When solid Fe(C6H12NS2)3 (C6H12NS2 has SMILES CCN(C(=S)[S-])C(C)C) (crystal of discrete molecules packed in P21/c, 4 f.u. in the primitive cell) is calculated with r2SCAN+rVV10//rev-vdW-DF2 (remark: the same calculation in rev-vdW-DF2 missed its lab check on differences between like compounds), the electronic energy change on sublimation (no vibrational terms) is 213.8 kJ mol⁻¹ and the estimated sublimation enthalpy ΔH_sub at 298 K (static ΔE_sub − 2RT) is 208.9 kJ mol⁻¹.

We ran rev-vdW-DF2 on solid Fe(C10H14O2)(CO)3 (C10H14O2 has SMILES CC(=O)OC1=CC(C)(C)CC=C1) (crystal of discrete molecules packed in P-1, 2 f.u. in the primitive cell) (remark: this method missed its lab check on differences between like compounds; this functional's sublimation energies depend on the pseudopotentials) and found that its electronic energy change on sublimation (no vibrational terms) is 107.8 kJ mol⁻¹, its enthalpy of sublimation at 298 K is 102.5 kJ mol⁻¹, its cohesive energy of the crystal relative to unrelaxed molecules is 111.8 kJ mol⁻¹ and its energy change upon gas-phase geometry optimization of a molecule extracted from the crystal is -4.0 kJ mol⁻¹.

When solid MoSn(tBu)2(C5H5)(Me)(CO)3 (crystal of discrete molecules packed in C2/c, 4 f.u. in the primitive cell) is calculated with rev-vdW-DF2 (remark: this method missed its lab check on differences between like compounds; this functional's sublimation energies depend on the pseudopotentials), the electronic energy change on sublimation (no vibrational terms) is 123.5 kJ mol⁻¹, the estimated sublimation enthalpy ΔH_sub at 298 K (static ΔE_sub − 2RT) is 118.5 kJ mol⁻¹, the cohesive energy of the crystal relative to unrelaxed molecules is 125.9 kJ mol⁻¹ and the energy change upon gas-phase geometry optimization of a molecule extracted from the crystal is -2.4 kJ mol⁻¹.

When solid Mn(C5H5)(C3H2F2)(CO)2 (C3H2F2 has SMILES C=C=C(F)F) (crystal of discrete molecules packed in P-1, 2 f.u. in the primitive cell) is calculated with r2SCAN+rVV10//rev-vdW-DF2 (remark: the same calculation in rev-vdW-DF2 missed its lab check on differences between like compounds), the electronic energy change on sublimation (no vibrational terms) is 101.3 kJ mol⁻¹ and the enthalpy of sublimation at 298 K is 96.3 kJ mol⁻¹.

We ran r2SCAN-D4//rev-vdW-DF2 on solid C8H18Cl2N2Sb2 (SMILES CC(C)(C)[N]1[Sb]2([Cl])=[Sb]1([Cl])[N]2C(C)(C)C) (molecular crystal, space group P21/c, 12 formula units per primitive cell) (remark: the same calculation in rev-vdW-DF2 missed its lab check on differences between like compounds; the crystal's bond lengths may be wrong, to judge by measurements; the molecule's bonding changes as it leaves the crystal; the crystal's structure is less sure, from a coarse mesh) and found that its electronic energy change on sublimation (no vibrational terms) is 97.0 kJ mol⁻¹, its estimated sublimation enthalpy ΔH_sub at 298 K (static ΔE_sub − 2RT) is 92.0 kJ mol⁻¹ and its D4 London dispersion contribution to the sublimation energy (no vibrations) is 68.5 kJ mol⁻¹.

We ran r2SCAN-D4//rev-vdW-DF2 on solid Cr(tBu-amd)2(C4H6N3) (C4H6N3 has SMILES Cc1n[n-]c(C)n1) (crystal of discrete molecules packed in C2/c, 2 f.u. in the primitive cell) (remark: the same calculation in rev-vdW-DF2 missed its lab check on differences between like compounds) and found that its electronic energy change on sublimation (no vibrational terms) is 130.6 kJ mol⁻¹, its enthalpy of sublimation at 298 K is 125.8 kJ mol⁻¹ and its D4 London dispersion contribution to the sublimation energy (no vibrations) is 93.6 kJ mol⁻¹.

We ran PBE0-D4//rev-vdW-DF2 on solid C2H9B3Cl2N4 (SMILES CN(C)B1NB(Cl)NB(Cl)N1) (crystal of discrete molecules packed in P-1, 4 f.u. in the primitive cell) (remark: the same calculation in rev-vdW-DF2 missed its lab check on differences between like compounds) and found that its electronic energy change on sublimation (no vibrational terms) is 90.1 kJ mol⁻¹, its enthalpy of sublimation at 298 K is 84.7 kJ mol⁻¹ and its D4 London dispersion contribution to the sublimation energy (no vibrations) is 86.9 kJ mol⁻¹.

When solid Gd(C13H32N3Si2)(hmds)2 (C13H32N3Si2 has SMILES CC(C)N=C([N-]C(C)C)N([Si](C)(C)C)[Si](C)(C)C) (hypothetical P21/c molecular crystal with 4 formula units in the primitive cell, packing taken from the Ce analog) is calculated with PBE0-D4//rev-vdW-DF2 (remark: the same calculation in rev-vdW-DF2 missed its lab check on differences between like compounds), the electronic energy change on sublimation (no vibrational terms) is 134.8 kJ mol⁻¹, the estimated sublimation enthalpy ΔH_sub at 298 K (static ΔE_sub − 2RT) is 129.9 kJ mol⁻¹ and the D4 London dispersion contribution to the sublimation energy (no vibrations) is 174.2 kJ mol⁻¹.

When solid Ti(C10H24N2P)2(NMe2)2 (C10H24N2P has SMILES CN(C)P(=[N-])(C(C)(C)C)C(C)(C)C) (crystal of discrete molecules packed in P21/c, 4 f.u. in the primitive cell) is calculated with rev-vdW-DF2 (remark: this method missed its lab check on differences between like compounds; this functional's sublimation energies depend on the pseudopotentials), the electronic energy change on sublimation (no vibrational terms) is 151.1 kJ mol⁻¹, the estimated sublimation enthalpy ΔH_sub at 298 K (static ΔE_sub − 2RT) is 146.1 kJ mol⁻¹, the cohesive energy of the crystal relative to unrelaxed molecules is 158.5 kJ mol⁻¹ and the energy change upon gas-phase geometry optimization of a molecule extracted from the crystal is -7.4 kJ mol⁻¹.

When solid La(C12H22NO2)3 (C12H22NO2 has SMILES CCC(C=C([O-])C(C)(C)C)=NCCOC) (molecular crystal, space group P-1, 2 formula units per primitive cell, hypothetical packing copied from the Nd analogue) is calculated with r2SCAN+rVV10//rev-vdW-DF2 (remark: the same calculation in rev-vdW-DF2 missed its lab check on differences between like compounds), the electronic energy change on sublimation (no vibrational terms) is 192.8 kJ mol⁻¹ and the estimated sublimation enthalpy ΔH_sub at 298 K (static ΔE_sub − 2RT) is 187.9 kJ mol⁻¹.

We ran r2SCAN+rVV10//rev-vdW-DF2 on the sublimation 1/2 Ta2(C3H9NSi)2(NMe2)6(s) → TaC9H27N4Si(g) (C3H9NSi has SMILES C[Si](C)(C)[N-2]) (crystal of discrete molecules packed in P-1, 6 f.u. in the primitive cell) (remark: the same calculation in rev-vdW-DF2 missed its lab check on differences between like compounds) and found that its electronic energy change on sublimation (no vibrational terms) is 143.6 kJ mol⁻¹ and its estimated sublimation enthalpy ΔH_sub at 298 K (static ΔE_sub − 2RT) is 138.6 kJ mol⁻¹.

We ran PBE0-D4//rev-vdW-DF2 on solid Ti(C11H21Si2)2(NH2) (C11H21Si2 has SMILES C[Si](C)(C)c1cc[c-]([Si](C)(C)C)c1) (crystal of discrete molecules packed in P21/c, 4 f.u. in the primitive cell) (remark: the same calculation in rev-vdW-DF2 missed its lab check on differences between like compounds) and found that its electronic energy change on sublimation (no vibrational terms) is 129.5 kJ mol⁻¹, its estimated sublimation enthalpy ΔH_sub at 298 K (static ΔE_sub − 2RT) is 124.6 kJ mol⁻¹ and its D4 London dispersion contribution to the sublimation energy (no vibrations) is 157.0 kJ mol⁻¹.

When solid Fe(C9H10BN6)2 (C9H10BN6 has SMILES c1cnn([BH-](n2cccn2)n2cccn2)c1) (crystal of discrete molecules packed in P42/ncm, 4 f.u. in the primitive cell) is calculated with PBE0-D4//rev-vdW-DF2 (remark: the same calculation in rev-vdW-DF2 missed its lab check on differences between like compounds), the electronic energy change on sublimation (no vibrational terms) is 138.0 kJ mol⁻¹, the enthalpy of sublimation at 298 K is 134.1 kJ mol⁻¹ and the D4 London dispersion contribution to the sublimation energy (no vibrations) is 163.9 kJ mol⁻¹.

When solid C10H16N2S4Te (SMILES S=C(S[Te]SC(=S)N1CCCC1)N1CCCC1) (crystal of discrete molecules packed in P21/c, 4 f.u. in the primitive cell) is calculated with rev-vdW-DF2 (remark: this method missed its lab check on differences between like compounds; this functional's sublimation energies depend on the pseudopotentials), the electronic energy change on sublimation (no vibrational terms) is 181.0 kJ mol⁻¹, the estimated sublimation enthalpy ΔH_sub at 298 K (static ΔE_sub − 2RT) is 176.0 kJ mol⁻¹, the cohesive energy of the crystal relative to unrelaxed molecules is 186.8 kJ mol⁻¹ and the energy change upon gas-phase geometry optimization of a molecule extracted from the crystal is -5.8 kJ mol⁻¹.

When the sublimation Er2(C2H12B2N)6(s) → Er2(C2H12B2N)6(g) (C2H12B2N has SMILES [BH3-][N+]([BH3-])(C)C) (molecular crystal, space group Pna21, 4 formula units per primitive cell, an ordered model of a disordered crystal) is calculated with r2SCAN-D4//rev-vdW-DF2 (remark: the same calculation in rev-vdW-DF2 missed its lab check on differences between like compounds), the electronic energy change on sublimation (no vibrational terms) is 168.5 kJ mol⁻¹, the estimated sublimation enthalpy ΔH_sub at 298 K (static ΔE_sub − 2RT) is 163.5 kJ mol⁻¹ and the D4 London dispersion contribution to the sublimation energy (no vibrations) is 113.0 kJ mol⁻¹.

When solid Se2Cl2 (molecular crystal, space group P21/c, 4 formula units per primitive cell) is calculated with r2SCAN-D4//rev-vdW-DF2 (remark: the same calculation in rev-vdW-DF2 missed its lab check on differences between like compounds; the crystal's bond lengths may be wrong, to judge by measurements), the electronic energy change on sublimation (no vibrational terms) is 62.6 kJ mol⁻¹, the enthalpy of sublimation at 298 K is 57.8 kJ mol⁻¹ and the D4 London dispersion contribution to the sublimation energy (no vibrations) is 32.3 kJ mol⁻¹.

When solid Fe(C11H19Si)2 (C11H19Si has SMILES CC(C)(C)[Si](C)(C)[c-]1cccc1) (molecular crystal, space group Pbcn, 4 formula units per primitive cell) is calculated with PBE0-D4//rev-vdW-DF2 (remark: the same calculation in rev-vdW-DF2 missed its lab check on differences between like compounds), the electronic energy change on sublimation (no vibrational terms) is 115.4 kJ mol⁻¹, the estimated sublimation enthalpy ΔH_sub at 298 K (static ΔE_sub − 2RT) is 110.4 kJ mol⁻¹ and the D4 London dispersion contribution to the sublimation energy (no vibrations) is 138.4 kJ mol⁻¹.

When the sublimation Ca2(C9H21N2O)2(hmds)2(s) → Ca2(C9H21N2O)2(hmds)2(g) (C9H21N2O has SMILES CCC([O-])(CN(C)C)CN(C)C) (molecular crystal, space group Pbca, 4 formula units per primitive cell, hypothetical packing copied from the Sr analogue) is calculated with r2SCAN+rVV10//rev-vdW-DF2 (remark: the same calculation in rev-vdW-DF2 missed its lab check on differences between like compounds), the electronic energy change on sublimation (no vibrational terms) is 201.7 kJ mol⁻¹ and the estimated sublimation enthalpy ΔH_sub at 298 K (static ΔE_sub − 2RT) is 196.8 kJ mol⁻¹.

We ran PBE0-D4//rev-vdW-DF2 on solid Cr(C10H10)(CO)3 (C10H10 has SMILES CC1=Cc2ccccc2C1) (molecular P212121 phase with a 4-formula-unit primitive cell) (remark: the same calculation in rev-vdW-DF2 missed its lab check on differences between like compounds) and found that its electronic energy change on sublimation (no vibrational terms) is 111.0 kJ mol⁻¹, its enthalpy of sublimation at 298 K is 105.4 kJ mol⁻¹ and its D4 London dispersion contribution to the sublimation energy (no vibrations) is 104.4 kJ mol⁻¹.

We ran r2SCAN-D4//rev-vdW-DF2 on solid Os(cod)(C7H7F) (C7H7F has SMILES Cc1ccc(F)cc1) (molecular crystal, space group P21/c, 4 formula units per primitive cell, hypothetical packing copied from the Ru analogue, an ordered model of a disordered crystal) (remark: the same calculation in rev-vdW-DF2 missed its lab check on differences between like compounds) and found that its electronic energy change on sublimation (no vibrational terms) is 104.2 kJ mol⁻¹, its enthalpy of sublimation at 298 K is 98.8 kJ mol⁻¹ and its D4 London dispersion contribution to the sublimation energy (no vibrations) is 67.2 kJ mol⁻¹.

We ran r2SCAN+rVV10//rev-vdW-DF2 on solid Fe(C8H13SeSi)(C5H5) (C8H13SeSi has SMILES C[Si](C)(C)[Se]c1ccc[cH-]1) (crystal of discrete molecules packed in Pnma, primitive cell of 4 f.u.) (remark: the same calculation in rev-vdW-DF2 missed its lab check on differences between like compounds) and found that its electronic energy change on sublimation (no vibrational terms) is 114.3 kJ mol⁻¹ and its enthalpy of sublimation at 298 K is 109.3 kJ mol⁻¹.

When crystalline W(C5H4tBu)2Cl2 (molecular crystal, space group P21, hypothetical packing copied from the Mo analogue) is calculated with PBE0-D4//rev-vdW-DF2 (remark: the same calculation in rev-vdW-DF2 missed its lab check on differences between like compounds), the electronic energy change on sublimation (no vibrational terms) is 131.2 kJ mol⁻¹, the enthalpy of sublimation at 298 K is 126.0 kJ mol⁻¹ and the D4 London dispersion contribution to the sublimation energy (no vibrations) is 122.1 kJ mol⁻¹.

We ran r2SCAN-D4//rev-vdW-DF2 on Cr(C4H6)(CO)4(s) (C4H6 = C=CC=C, SMILES) (crystal of discrete molecules packed in P-1, 2 f.u. in the primitive cell) (remark: the same calculation in rev-vdW-DF2 missed its lab check on differences between like compounds) and found that its electronic energy change on sublimation (no vibrational terms) is 84.2 kJ mol⁻¹, its enthalpy of sublimation at 298 K is 78.6 kJ mol⁻¹ and its D4 London dispersion contribution to the sublimation energy (no vibrations) is 46.8 kJ mol⁻¹.

When the sublimation Hf2(C7H17N2O)2(OiPr)6(s) → Hf2(C7H17N2O)2(OiPr)6(g) (C7H17N2O has SMILES CN(C)CC([O-])CN(C)C) (molecular crystal, space group C2/c, 4 formula units per primitive cell, hypothetical packing copied from the Zr analogue, an ordered model of a disordered crystal) is calculated with r2SCAN-D4//rev-vdW-DF2 (remark: the same calculation in rev-vdW-DF2 missed its lab check on differences between like compounds), the electronic energy change on sublimation (no vibrational terms) is 162.9 kJ mol⁻¹, the estimated sublimation enthalpy ΔH_sub at 298 K (static ΔE_sub − 2RT) is 157.9 kJ mol⁻¹ and the D4 London dispersion contribution to the sublimation energy (no vibrations) is 117.0 kJ mol⁻¹.